Simulation summary

Task: estimate the HSE06 result for H_i in a-In-Hf-Zn-O (In:Hf:Zn = 3:1:2) (145-atom model no. 2) (remark: a learned potential made the glass; the activation energy is too high, to judge by measurements on In-Ga-Zn oxides).
Answer: migration energy for long-range transport measured from the global-minimum site, charge state +1 1.18 eV

Q: What does HSE06 (relaxed in HSE06) give for amorphous gallium zinc oxide (Ga:Zn = 2:1 in atomic ratio) with interstitial hydrogen (168-atom model no. 7) (remark: a learned potential made the glass; the activation energy is too high, to judge by measurements)?
A: The migration energy for long-range transport measured from the global-minimum site, charge state +1 is 1.05 eV.

Q: What does DD-PBE0 give for H_i in a-In-Ga-Zn-O (In:Ga:Zn = 4:1:1) (174-atom model no. 7) (remark: a learned potential made the glass; the activation energy is too high, to judge by measurements; corrected for the glass's own relaxation)?
A: The migration energy for long-range transport measured from the global-minimum site, charge state +1 is 0.93 eV.